[HSE06 on r2SCAN geometries] amorphous InGaZnO4 of low density (5.24 g/cm³), Zn atom (neighbours O at 1.94, 1.96, 1.99 and 2.12 Å; nearest metal Zn at 3.07 Å; 2.71 Å from the defect) at interstitial H (charge +1; as a hydroxyl; nearest metals In at 2.6 Å, Zn at 2.7 Å, Zn at 2.7 Å, Zn at 2.7 Å and Ga at 3.3 Å) (remark: such values missed their lab check; a learned potential made the glass): nuclear quadrupole coupling constant C_Q of ⁶⁷Zn = 13.3 MHz, quadrupolar asymmetry parameter ηQ = 0.71